First-principles data

Ba3Pt4As4 (Immm, No. 71) | r²SCAN | electrons per atom (filled shells, As 4p): 3.9 | band centre from the Fermi level (filled shells, As 4p): -3.34 eV
Na2IrCuH6 (P-3m1, No. 164) | r²SCAN | cohesive energy with spin-orbit coupling: 2.95 eV/atom
MnGa2Se4 (I-42m, No. 121) | r²SCAN | net moment: 0.00 μB/atom
Fr3MnBr5 (I4/mcm, No. 140) | r²SCAN+U+rVV10 | mean Bader basin volume (Fr): 43.6 Å³ | mean Bader basin volume (Mn): 14.8 Å³ | mean Bader basin volume (Br): 43.4 Å³
Y3NiRh2In3 (P-62m, No. 189) | r²SCAN (remark: metallic, and in good metals electrons carry most of the heat) | bulk over shear modulus: 2.75 | longitudinal sound speed: 4.40 km/s | transverse sound speed: 2.17 km/s | mean sound speed: 2.44 km/s | Debye temperature: 265 K | minimum lattice thermal conductivity: 0.65 W/(m K)
CrNi12Zn3 (P4/mmm, No. 123) | r²SCAN | volume: 11.0 Å³/atom
CsAg(NO3)2 (C2/m) | r²SCAN | energy above hull: 0.0 meV/atom | cohesive energy: 3.71 eV/atom | density: 3.86 g/cm³
CaCeN2 (I41/amd, No. 141) | r²SCAN | electron density of states mass: 25 m_e | effective density of conduction states at 300 K: 3.2e+21 per cm³ | distance to the next conduction band: 0.00 eV | hole mass: 1.9 m_e | hole density of states mass: 5.7 m_e | effective density of valence states at 300 K: 3.4e+20 per cm³